{"compound": "YZrB₄", "space_group": "No. 191", "method": "LDA", "DOS near EF (about ±0.2 eV) [states/eV per atom]": 0.242}
{"compound": "InAlBSb₃", "space_group": "No. 44", "method": "PBEsol", "DOS near EF (about ±0.2 eV) [states/eV per atom]": 0.075, "isotropic shear modulus μ (Hill approximation) [GPa]": 27.84, "modulus of elasticity (Hill average) [GPa]": 72.19, "νH": 0.296, "empirically estimated Vickers hardness [GPa]": 4.204, "polycrystalline longitudinal sound velocity [km/s]": 4.233}
{"compound": "Sc2HfGe2", "space_group": "P4/mbm", "system": "(100) surface, 10.7 Å film", "method": "HSE06", "DOS near EF (about ±0.2 eV) [states/eV per atom]": 0.799}
{"compound": "SrCu₂AsSb(100)", "space_group": "No. 129", "system": "8.8 Å film", "method": "r2SCAN+SOC", "remark": "doubtful", "DOS near EF (about ±0.2 eV) [states/eV per atom]": 0.476}
{"compound": "CaAuAgIn(110)", "space_group": "No. 216", "system": "9.8 Å film", "method": "LDA", "remark": "doubtful", "DOS near EF (about ±0.2 eV) [states/eV per atom]": 0.518}
{"compound": "MgB(112̄0)", "space_group": "No. 166", "system": "6.2 Å film", "method": "PBEsol", "remark": "doubtful", "DOS near EF (about ±0.2 eV) [states/eV per atom]": 0.355}
{"compound": "Ir₄Rh(110)", "space_group": "No. 87", "system": "12.8 Å film", "method": "PBEsol", "DOS near EF (about ±0.2 eV) [states/eV per atom]": 1.188}
{"compound": "PuOs₂Si₂(100)", "space_group": "No. 139", "system": "4.1 Å film", "method": "PBEsol+SOC", "DOS near EF (about ±0.2 eV) [states/eV per atom]": 1.784, "maximum spin magnetic moment on a single atom [μB]": 4.504, "max. abs. orbital moment on a single atom [μB]": 2.601}
{"compound": "LaPdSb₂(100)", "space_group": "No. 129", "system": "6.7 Å film", "method": "PBEsol", "DOS near EF (about ±0.2 eV) [states/eV per atom]": 0.782}
{"compound": "RhPd(101̄0)", "space_group": "No. 164", "system": "9.4 Å film", "method": "HSE06", "DOS near EF (about ±0.2 eV) [states/eV per atom]": 0.890}
{"compound": "Sc₃Rh₂(0001)", "space_group": "No. 164", "system": "5.5 Å film", "method": "LDA", "DOS near EF (about ±0.2 eV) [states/eV per atom]": 0.689}
{"compound": "MoIr(110)", "space_group": "No. 123", "system": "3.9 Å film", "method": "HSE06", "remark": "doubtful", "DOS near EF (about ±0.2 eV) [states/eV per atom]": 0.743}
{"compound": "Fe₃Co₅", "space_group": "No. 156", "method": "r2SCAN", "DOS near EF (about ±0.2 eV) [states/eV per atom]": 0.794, "spin polarization near the Fermi level [%]": -68.30, "maximum spin magnetic moment on a single atom [μB]": 2.840}
{"compound": "Ag₅Cu₃(100)", "space_group": "No. 12", "system": "13.5 Å film", "method": "v2-sregTM", "DOS near EF (about ±0.2 eV) [states/eV per atom]": 0.324}
{"compound": "TiAgIn", "space_group": "No. 12", "method": "HSE06", "DOS near EF (about ±0.2 eV) [states/eV per atom]": 0.353, "spin polarization near the Fermi level [%]": 22.29, "maximum spin magnetic moment on a single atom [μB]": 1.064}
{"compound": "TiMnRuSn", "space_group": "No. 216", "method": "PBEsol", "DOS near EF (about ±0.2 eV) [states/eV per atom]": 0.738, "mean Fermi velocity ⟨vF⟩ [10⁵ m/s]": 1.926, "spin polarization near the Fermi level [%]": -86.83, "isotropic shear modulus μ (Hill approximation) [GPa]": 96.19, "modulus of elasticity (Hill average) [GPa]": 249.6, "elastic stiffness coefficient c11 [GPa]": 306.2}